First-principles data

crystal & space group & functional & polycrystalline longitudinal sound velocity [km s⁻¹] & transverse wave speed c_T in a polycrystalline solid [km s⁻¹] & θ_D from elastic constants [K] \\
\hline
Zr6RuInSi & P-6 & HSE06 & 5.038 & 2.633 & 319.2 \\
MnIrCoSi & Imm2 & r2SCAN & 5.717 & 2.908 & 419.6 \\
vacancy-ordered double perovskite Rb2TiBr6 & - & PET-OMat-S+D3(BJ) (machine-learned potential) & 2.433 & 1.348 & 141.1 \\
SrAlGaS4 & I222 & PBEsol & 4.715 & 2.753 & 320.5 \\